DFT results

trigonal As7 Pd12 Y2 (P-3) was studied in DFT (r2SCAN), where its Y-4d N(EF) per eV per Y atom equals 0.62, its Pd-4d N(EF) per eV per Pd atom equals 0.38, its As-4s N(EF) per eV per As atom equals 0.051 and its As-4p N(EF) per eV per As atom equals 0.49.